First-principles data

At the r2SCAN+rVV10 level, orthorhombic Ge2SbTe2I3 [Cmcm] (remark: doubtful: it includes the strain energy of another functional's geometry) shows a formation energy of -0.2 eV/atom.